Computed values

1. Pd2CaAs2 [I4/mmm], -3% biaxial strain parallel to (001): DFT-PBEsol DOS near EF (about ±0.2 eV) 0.413 states/eV per atom, mean in-plane stress (negative in compression) -3.526 GPa
2. NiZrGe2Si2 [C2]: DFT-PBEsol DOS near EF (about ±0.2 eV) 0.555 states/eV per atom
3. NbW [Pm-3m], under 4 GPa pressure: vdW-DF-cx DOS near EF (about ±0.2 eV) 0.576 states/eV per atom, average Fermi velocity 8.327 10⁵ m/s
4. Zr2TiPdSi4 [Pm]: SCAN DOS near EF (about ±0.2 eV) 0.373 states/eV per atom
5. Eu2STe [P4/mmm]: DFT-PBE (remark: doubtful) DOS near EF (about ±0.2 eV) 0.672 states/eV per atom, spin polarisation of the electronic states near the Fermi level 84.44 %
6. CdI2-type FeBr2 [P-3m1], -2% uniaxial strain along [11-20]: rev-vdW-DF2 DOS near EF (about ±0.2 eV) 0.913 states/eV per atom, average Fermi velocity 1.267 10⁵ m/s, spin polarisation of the electronic states near the Fermi level -100 %, maximum local spin moment 3.447 Bohr magnetons, elastic strain energy 1.853 meV per atom, uniaxial stress σ (positive in tension) -1.231 GPa; vs experiment: unstrained FeBr2 (CdI2 type, P-3m1): ordered moment = 4.4 μB (for Fe, extrapolated to 0 K)
7. InBPAs [P3m1], +0.8% biaxial strain parallel to (10-10): DFT (LDA) DOS near EF (about ±0.2 eV) 0.094 states/eV per atom, elastic strain energy 1.336 meV per atom, mean in-plane stress (negative in compression) 1.611 GPa
8. Ni2RuPtSi4 [Pm], (001) in-plane biaxial strain of +1.6%, no out-of-plane cell relaxation: DFT-PBE DOS near EF (about ±0.2 eV) 0.324 states/eV per atom, elastic strain energy 8.159 meV per atom, mean in-plane stress (negative in compression) 5.932 GPa
9. Ru2CaSrO6 [I-42m], (100) in-plane biaxial strain of +3%, no out-of-plane cell relaxation: DFT-PBE DOS near EF (about ±0.2 eV) 0.404 states/eV per atom, spin polarisation of the electronic states near the Fermi level -61.21 %, maximum local spin moment 1.422 Bohr magnetons, elastic strain energy 23.45 meV per atom, mean in-plane stress (negative in compression) 10.11 GPa
10. SbTe4 [P4/mcc], at the lattice parameters of NbTe4: TPSS (remark: doubtful) DOS near EF (about ±0.2 eV) 0.729 states/eV per atom
11. AlGaNAs [P3m1]: DFT-r2SCAN DOS near EF (about ±0.2 eV) 0.119 states/eV per atom
12. CsCl-type ruthenium monosilicide, +3.6% shear, axes [001] and [110]: DFT-PBE (remark: doubtful) DOS near EF (about ±0.2 eV) 0.126 states/eV per atom
13. IrPdSi2 [Pmm2], on the lattice of IrNiSi2: WC DOS near EF (about ±0.2 eV) 0.265 states/eV per atom, average Fermi velocity 5.886 10⁵ m/s
14. Na2MnSnTe4 [Cm], +1.8% shear strain between [010] and [100]: DFT (LDA) DOS near EF (about ±0.2 eV) 0.448 states/eV per atom, spin polarisation of the electronic states near the Fermi level 31.36 %, maximum local spin moment 4.135 Bohr magnetons
15. AlB2-type scandium diboride [P6/mmm]: DFT-PBE DOS near EF (about ±0.2 eV) 0.311 states/eV per atom, average Fermi velocity 5.972 10⁵ m/s
16. NbHfO4 [R-3m], -3% biaxial strain parallel to (0001): DFT-r2SCAN DOS near EF (about ±0.2 eV) 0.738 states/eV per atom
17. Pd6GeSi2 [P-62m]: DFT-r2SCAN DOS near EF (about ±0.2 eV) 0.225 states/eV per atom
18. Ni6CoMn [C2/m]: DFT-PBEsol DOS near EF (about ±0.2 eV) 1.327 states/eV per atom, spin polarisation of the electronic states near the Fermi level -63.13 %, maximum local spin moment 3.104 Bohr magnetons
19. Sn3SiC2 [P3m1]: r²SCAN+rVV10 DOS near EF (about ±0.2 eV) 0.269 states/eV per atom
20. MoVSiN [R3m], under 1.5 GPa pressure: DFT-PBE DOS near EF (about ±0.2 eV) 0.713 states/eV per atom, average Fermi velocity 3.094 10⁵ m/s
21. Ni3PSn2Cl [R3m], +1% uniaxial strain along [11-20]: vdW-DF-C09 DOS near EF (about ±0.2 eV) 0.505 states/eV per atom
22. TiHfN2 [P-6m2]: DFT (LDA) DOS near EF (about ±0.2 eV) 0.267 states/eV per atom
23. RhSr2O2S2 [Imm2], (001) in-plane biaxial strain of +3%, no out-of-plane cell relaxation: DFT-PBE DOS near EF (about ±0.2 eV) 0.551 states/eV per atom, spin polarisation of the electronic states near the Fermi level -58.32 %, maximum local spin moment 0.453 Bohr magnetons, elastic strain energy 18.01 meV per atom, mean in-plane stress (negative in compression) 4.769 GPa
24. Pb3Si5 [C222]: DFT-r2SCAN DOS near EF (about ±0.2 eV) 0.436 states/eV per atom
25. ReMoS4, nanosheet, uniaxially strained by +1% along a shortest lattice vector, transverse dimensions unchanged: DFT (LDA) DOS near EF (about ±0.2 eV) 0.530 states/eV per atom
26. MnNbSi [P-62m], -3% biaxial strain parallel to (0001): DFT-PBEsol DOS near EF (about ±0.2 eV) 0.840 states/eV per atom, spin polarisation of the electronic states near the Fermi level -9.48 %, maximum local spin moment 0.950 Bohr magnetons, elastic strain energy 19.11 meV per atom, mean in-plane stress (negative in compression) -6.662 GPa
27. MoTaP2Cl2 [P-6m2], under 4 GPa pressure: PBE+D3(BJ) DOS near EF (about ±0.2 eV) 0.628 states/eV per atom
28. Zn6WZr [P4/mmm]: PW91 DOS near EF (about ±0.2 eV) 0.298 states/eV per atom
29. MoNbS2Se2 [P-6m2], (0001) in-plane biaxial strain of +3%, no out-of-plane cell relaxation: GFN1-xTB (tight binding) DOS near EF (about ±0.2 eV) 0.870 states/eV per atom, elastic strain energy 14.93 meV per atom, mean in-plane stress (negative in compression) 4.183 GPa
30. Ge3Sn [R3m]: r²SCAN+rVV10 DOS near EF (about ±0.2 eV) 0.048 states/eV per atom
31. ScBN2 [P-6m2], on the lattice of AlBN2: optB88-vdW (remark: doubtful) DOS near EF (about ±0.2 eV) 0.117 states/eV per atom
32. VHfS4, nanosheet: DFT (LDA) DOS near EF (about ±0.2 eV) 0.554 states/eV per atom, spin polarisation of the electronic states near the Fermi level 53.25 %, maximum local spin moment 0.772 Bohr magnetons